YMn6Si4Ge2 (space group P6/mmm) | PBEsol | net magnetic moment: 0.82 μB per atom
EuAg₄Au (space group No. 65) | PBEsol | net magnetic moment: 1.18 μB per atom